Task: estimate the ωB97M-V//r²SCAN+rVV10 result for the etch step (*O)2SiF2 + HF(g) → (*O)SiF3 + *OH (HF breaking the Si-O back bond) on amorphous SiO<sub>2</sub> (4.1 OH/nm²) (initial bond lengths at one Si site: Si–F 1.58 and 1.58 Å, Si–O 1.59 and 1.61 Å, cell area 1.45 nm²) (remark: r2SCAN+rVV10 missed its lab check on barriers; one patch of a glass that a learned potential made; one site of one small amorphous model; the surface is metastable, as it has a lower form).
Answer: activation barrier (from the adsorbed state) 1.13 eV